DFT results

At the SevenNet-l3i5 (machine-learned potential) level, CaAl<sub>2</sub>Te<sub>4</sub> (space group P4/nbm) ((001) plane strained biaxially by +1%) shows a volume of 32.8 Å³/atom.

At the SevenNet-0+D3(BJ) (machine-learned potential) level, CaAgSeI (space group R-3m) shows a lowest optical phonon at the zone centre (negative if imaginary) of 29.29 cm⁻¹.